First-principles data

Crystal  Space group  Theory  Result
monoclinic UNaK2Te4  P2/m, no. 10  r2SCAN+rVV10  K 3p PDOS per atom integrated over occupied states 6.0; occupied K 3p band center relative to the valence band maximum -13.65 eV; U 6d PDOS per atom integrated over occupied states 2.6; U 5f PDOS per atom integrated over occupied states 2.9; occupied U 5f band center relative to the valence band maximum -0.76 eV; Te 5s PDOS per atom integrated over occupied states 1.7
orthorhombic AgCs2ICl4  Imma, no. 74  r2SCAN+rVV10  Cl 3p PDOS per atom integrated over occupied states 5.6; occupied Cl 3p band center relative to the valence band maximum -2.36 eV
monoclinic Pd8V2Nb  C2/m, no. 12  r2SCAN meta-GGA  Nb 4d PDOS per atom integrated over occupied states 4.0; band center ε_4d − E_F of occupied Nb states -3.05 eV; V 3d PDOS per atom integrated over occupied states 3.7; band center ε_3d − E_F of occupied V states -1.78 eV; Pd 4d PDOS per atom integrated over occupied states 9.2; band center ε_4d − E_F of occupied Pd states -3.30 eV
tetragonal RbBC4N4 (rubidium tetracyanoborate)  I4_1/a, no. 88  r2SCAN meta-GGA  Rb 4p PDOS per atom integrated over occupied states 6.0; occupied Rb 4p band center relative to the valence band maximum -6.68 eV; B 2p PDOS per atom integrated over occupied states 2.3; occupied B 2p band center relative to the valence band maximum -4.54 eV; C 2p PDOS per atom integrated over occupied states 2.5; occupied C 2p band center relative to the valence band maximum -1.83 eV
Mn7F16  R-3  r2SCAN+U  Mn 3d PDOS per atom integrated over occupied states 5.0; occupied Mn 3d band center relative to the valence band maximum -2.24 eV; F 2p PDOS per atom integrated over occupied states 5.7; occupied F 2p band center relative to the valence band maximum -4.32 eV
tetragonal Mo4TbNa5O16  I4_1/a, no. 88  r2SCAN meta-GGA  Tb 5d PDOS per atom integrated over occupied states 1.1; occupied Tb 5d band center relative to the valence band maximum -2.79 eV; Mo 4d PDOS per atom integrated over occupied states 3.4; occupied Mo 4d band center relative to the valence band maximum -3.57 eV; O 2p PDOS per atom integrated over occupied states 4.8; occupied O 2p band center relative to the valence band maximum -1.82 eV
monoclinic In2Au4Si  P2_1/m, no. 11  r2SCAN meta-GGA  Au 5d PDOS per atom integrated over occupied states 9.6; band center ε_5d − E_F of occupied Au states -4.85 eV; In 5s PDOS per atom integrated over occupied states 1.5; band center ε_5s − E_F of occupied In states -4.96 eV; In 5p PDOS per atom integrated over occupied states 1.9; band center ε_5p − E_F of occupied In states -3.82 eV
orthorhombic IrCo  Pmmn, no. 59  r2SCAN meta-GGA  Co 3d PDOS per atom integrated over occupied states 7.7; band center ε_3d − E_F of occupied Co states -2.73 eV; Ir 5d PDOS per atom integrated over occupied states 7.9; band center ε_5d − E_F of occupied Ir states -3.90 eV
triclinic C6H2O2Cl4·3H2O  P-1, no. 2  r2SCAN+rVV10  Cl 3p PDOS per atom integrated over occupied states 5.0; occupied Cl 3p band center relative to the valence band maximum -3.94 eV
CuAu2ZnAl  P21/m  r2SCAN meta-GGA  Cu 3d PDOS per atom integrated over occupied states 9.8; band center ε_3d − E_F of occupied Cu states -3.21 eV; Au 5d PDOS per atom integrated over occupied states 9.7; band center ε_5d − E_F of occupied Au states -5.66 eV; Zn 3d PDOS per atom integrated over occupied states 10; band center ε_3d − E_F of occupied Zn states -7.96 eV
YCuZnSi2  I-4m2  r2SCAN meta-GGA  Y 4d PDOS per atom integrated over occupied states 2.4; band center ε_4d − E_F of occupied Y states -3.45 eV; Cu 3d PDOS per atom integrated over occupied states 9.7; band center ε_3d − E_F of occupied Cu states -4.34 eV; Zn 3d PDOS per atom integrated over occupied states 9.9; band center ε_3d − E_F of occupied Zn states -8.65 eV
trigonal PuYCsBr6  P-31c, no. 163  r2SCAN+U  Pu 5f PDOS per atom integrated over occupied states 6.0; occupied Pu 5f band center relative to the valence band maximum -0.35 eV; Br 4p PDOS per atom integrated over occupied states 5.4; occupied Br 4p band center relative to the valence band maximum -4.96 eV
monoclinic Sn4SiAs6  Cc, no. 9  r2SCAN+rVV10  Sn 5s PDOS per atom integrated over occupied states 1.5; band center ε_5s − E_F of occupied Sn states -7.51 eV; Sn 5p PDOS per atom integrated over occupied states 2.2; Si 3p PDOS per atom integrated over occupied states 2.5; As 4s PDOS per atom integrated over occupied states 1.7; band center ε_4s − E_F of occupied As states -10.79 eV
trigonal NpInCsCl6  P312, no. 149  r2SCAN+U  Cs 5p PDOS per atom integrated over occupied states 6.0; occupied Cs 5p band center relative to the valence band maximum -7.26 eV; In 5s PDOS per atom integrated over occupied states 1.9; occupied In 5s band center relative to the valence band maximum -1.64 eV; In 5p PDOS per atom integrated over occupied states 0.7; Np 6d PDOS per atom integrated over occupied states 2.1
cubic SrB6 (strontium boride)  Pm-3m, no. 221  r2SCAN meta-GGA  B 2p PDOS per atom integrated over occupied states 2.5; band center ε_2p − E_F of occupied B states -4.34 eV
Ru3Ga2Ge  Cmmm  r2SCAN meta-GGA  Ru 4d PDOS per atom integrated over occupied states 7.5; band center ε_4d − E_F of occupied Ru states -2.21 eV; Ga 4s PDOS per atom integrated over occupied states 1.0; band center ε_4s − E_F of occupied Ga states -7.56 eV; Ga 4p PDOS per atom integrated over occupied states 2.0; band center ε_4p − E_F of occupied Ga states -4.15 eV
KAlGeSe3  P21/m  r2SCAN+rVV10  K 3p PDOS per atom integrated over occupied states 6.0; occupied K 3p band center relative to the valence band maximum -14.61 eV; Al 3p PDOS per atom integrated over occupied states 1.7; Ge 4s PDOS per atom integrated over occupied states 1.6; occupied Ge 4s band center relative to the valence band maximum -7.78 eV; Ge 4p PDOS per atom integrated over occupied states 2.3
tetragonal BiAu4Pd4  I4/mmm, no. 139  r2SCAN meta-GGA  Bi 6p PDOS per atom integrated over occupied states 3.0; band center ε_6p − E_F of occupied Bi states -4.58 eV
monoclinic Bi2Pt3Te2  C2/m, no. 12  r2SCAN meta-GGA  Te 5s PDOS per atom integrated over occupied states 1.9; band center ε_5s − E_F of occupied Te states -12.07 eV; Te 5p PDOS per atom integrated over occupied states 4.1; band center ε_5p − E_F of occupied Te states -4.05 eV
Sc5Ga2Al  I4/mcm  r2SCAN meta-GGA  Sc 3d PDOS per atom integrated over occupied states 1.7; band center ε_3d − E_F of occupied Sc states -1.34 eV; Ga 4s PDOS per atom integrated over occupied states 1.2; band center ε_4s − E_F of occupied Ga states -6.54 eV; Ga 4p PDOS per atom integrated over occupied states 2.8; band center ε_4p − E_F of occupied Ga states -2.04 eV
monoclinic HfPuSr2N4  P2/m, no. 10  r2SCAN meta-GGA  Pu 6d PDOS per atom integrated over occupied states 1.7; band center ε_6d − E_F of occupied Pu states -3.33 eV; Pu 5f PDOS per atom integrated over occupied states 5.0; band center ε_5f − E_F of occupied Pu states -1.35 eV; Hf 5d PDOS per atom integrated over occupied states 2.0; band center ε_5d − E_F of occupied Hf states -3.22 eV
hexagonal In3Pd2RuMg3  P-62m, no. 189  r2SCAN meta-GGA  In 5p PDOS per atom integrated over occupied states 2.5; band center ε_5p − E_F of occupied In states -2.98 eV
trigonal SrGeTeO6  P-31c, no. 163  r2SCAN meta-GGA  Ge 4s PDOS per atom integrated over occupied states 0.6; occupied Ge 4s band center relative to the valence band maximum -6.92 eV; Ge 4p PDOS per atom integrated over occupied states 0.9; occupied Ge 4p band center relative to the valence band maximum -3.88 eV; Te 5s PDOS per atom integrated over occupied states 0.7; occupied Te 5s band center relative to the valence band maximum -8.97 eV
rhombohedral PdAg3F8  R-3m, no. 166  r2SCAN meta-GGA  Ag 4d PDOS per atom integrated over occupied states 9.6; band center ε_4d − E_F of occupied Ag states -1.81 eV; Pd 4d PDOS per atom integrated over occupied states 7.7; band center ε_4d − E_F of occupied Pd states -4.48 eV; F 2p PDOS per atom integrated over occupied states 5.6; band center ε_2p − E_F of occupied F states -4.37 eV
SrPt2GaGe  P4/nmm  r2SCAN meta-GGA  Ge 4s PDOS per atom integrated over occupied states 1.5; band center ε_4s − E_F of occupied Ge states -8.86 eV; Ge 4p PDOS per atom integrated over occupied states 2.9; band center ε_4p − E_F of occupied Ge states -3.60 eV
BaSrPtAl  R3m  r2SCAN+rVV10  Ba 5p PDOS per atom integrated over occupied states 6.0; band center ε_5p − E_F of occupied Ba states -14.19 eV; Pt 5d PDOS per atom integrated over occupied states 9.3; band center ε_5d − E_F of occupied Pt states -3.47 eV; Al 3p PDOS per atom integrated over occupied states 2.5; band center ε_3p − E_F of occupied Al states -2.49 eV
Cd2BeO3  Cmc21  r2SCAN meta-GGA  Cd 4d PDOS per atom integrated over occupied states 9.9; occupied Cd 4d band center relative to the valence band maximum -6.71 eV; O 2p PDOS per atom integrated over occupied states 5.2; occupied O 2p band center relative to the valence band maximum -2.20 eV
monoclinic PdLaKO3  C2/m, no. 12  r2SCAN meta-GGA  K 3p PDOS per atom integrated over occupied states 5.9; occupied K 3p band center relative to the valence band maximum -13.14 eV; La 5d PDOS per atom integrated over occupied states 1.2; occupied La 5d band center relative to the valence band maximum -3.15 eV; La 4f PDOS per atom integrated over occupied states 0.2; occupied La 4f band center relative to the valence band maximum -2.11 eV
BaFe2Se4  I4/m  r2SCAN meta-GGA  Ba 5p PDOS per atom integrated over occupied states 6.0; occupied Ba 5p band center relative to the valence band maximum -13.35 eV; Fe 3d PDOS per atom integrated over occupied states 6.3; occupied Fe 3d band center relative to the valence band maximum -3.52 eV; Se 4p PDOS per atom integrated over occupied states 4.8; occupied Se 4p band center relative to the valence band maximum -2.47 eV
tetragonal Zn2HfLa  P4/mmm, no. 123  r2SCAN meta-GGA  Zn 3d PDOS per atom integrated over occupied states 9.9; band center ε_3d − E_F of occupied Zn states -7.30 eV
orthorhombic K2PO3F (dipotassium fluorophosphate)  Pnma, no. 62  r2SCAN meta-GGA  F 2p PDOS per atom integrated over occupied states 5.6; occupied F 2p band center relative to the valence band maximum -5.40 eV
Rb2ZrO3  Cmcm  r2SCAN meta-GGA  Rb 4p PDOS per atom integrated over occupied states 6.0; occupied Rb 4p band center relative to the valence band maximum -9.64 eV; Zr 4d PDOS per atom integrated over occupied states 2.0; occupied Zr 4d band center relative to the valence band maximum -2.03 eV; O 2p PDOS per atom integrated over occupied states 5.1; occupied O 2p band center relative to the valence band maximum -1.19 eV